First-principles data

Al replacing Ti (Al_Ti) in tetragonal SrTiO3 (total magnetic moment 1 μB for q = 0 and 0 μB for q = -1) was studied in HISS (remark: one charge is never the lowest (negative U); depends on the cell's size; may include a distortion of the host itself; such values missed their lab check), where its ħΩ (charge 0, 0/-1 configuration coordinate) equals 39 meV, its ΔE_rel at q = -1, initial geometry q = 0 equals 1.41 eV, its Huang–Rhys factor in charge state -1, starting from the geometry of charge state 0 equals 31, its ħΩ (charge -1, 0/-1 configuration coordinate) equals 40 meV and its emission FWHM at 0 K for electron capture in charge state 0 equals 0.60 eV.
The Li–S complex (Li_Ga–S_N) in wurtzite GaN [P63mc] (total magnetic moment 2 μB for q = +1 and 1 μB for q = 0) was studied in DD-r2SCAN (remark: such values missed their lab check), where its ħΩ (charge +1, +1/0 configuration coordinate) equals 34 meV, its ΔE_rel at q = 0, initial geometry q = +1 equals 0.75 eV, its Huang–Rhys factor in charge state 0, starting from the geometry of charge state +1 equals 17, its ħΩ (charge 0, +1/0 configuration coordinate) equals 40 meV and its emission FWHM at 0 K for electron capture in charge state +1 equals 0.45 eV.
Co replacing Y (Co_Y) in cubic Y2O3 [Ia-3] (on Y bonded to 6 O at 2.28 Å on average, magnetization 3 μB per cell at charge +1 and 4 μB per cell at charge 0, not the lowest-energy form at charge +1) was studied in r2SCAN (remark: the same atoms are lower as another defect; such values missed their lab check), where its ħΩ (charge +1, +1/0 configuration coordinate) equals 37 meV, its ΔE_rel at q = 0, initial geometry q = +1 equals 1.13 eV, its Huang–Rhys factor in charge state 0, starting from the geometry of charge state +1 equals 32, its ħΩ (charge 0, +1/0 configuration coordinate) equals 30 meV and its emission FWHM at 0 K for electron capture in charge state +1 equals 0.52 eV.
Within r2SCAN, the F–H complex (F_O–H_i) in zincite (ZnO) (total magnetic moment 1 μB for q = +1 and 0 μB for q = 0) (remark: one charge is never the lowest (negative U); the pair isn't bound at some charges; one vibration describes it poorly; such values missed their lab check) is found to have a ħΩ (charge +1, +1/0 configuration coordinate) of 22 meV, a Huang–Rhys factor in charge state 0, starting from the geometry of charge state +1 of 34 and a ħΩ (charge 0, +1/0 configuration coordinate) of 18 meV.